formula; space group; theory; volume [Å³ per atom]
BaYZn4; Immm; rev-vdW-DF2; 24.0